First-principles data

CoNiAl₃ in R3m, rhombohedral, ε_biax = -1% in the (0001) plane by EAM (force field) → energy difference ΔE with respect to the unstrained lattice 2.955 meV atom⁻¹, mean biaxial stress (tension positive) -3.679 GPa
AgNiAsCl in R3m, -0.8% biaxial strain in the (0001) plane by DFT (PBE) → lattice strain Δd/d_0 of the (0001) planes 0.730 %
In₄Al₂As₃Sb₃ in C2, monoclinic by DFT (r2SCAN) → harmonic mean of the directional hole effective masses 0.101 m_0
Y₂HfSiO₇ in Cm, monoclinic by DFT (r2SCAN) (remark: doubtful) → harmonic mean of the directional hole effective masses 4.397 m_0
Sn₂Pb₂SeTe₃ in Pm, monoclinic by rev-vdW-DF2 → ΔE_f -0.34 eV atom⁻¹
TaNbMo₂S₈ in Imm2, orthorhombic, ε_biax = +2% in the (010) plane by PBE+D3(BJ) → maximum first-shell Ta–neighbour separation r_max 2.466 Å, lattice strain Δd/d_0 of the (010) planes -0.501 %
Rb₂KVF₇ in P4/mbm, tetragonal by PBE+U → maximum local spin moment 0.980 μ_B
ordered Sn₀.₁Si₀.₄Ge₀.₅ in R3m, rhombohedral, [0001] axis strained uniaxially by +1.6% by DFT (PBEsol) → mean density of states in a window of roughly ±0.2 eV centred on E_F 0.084 states/eV per atom, energy difference ΔE with respect to the unstrained lattice 2.392 meV atom⁻¹, uniaxial stress (+ tensile, − compressive) 2.163 GPa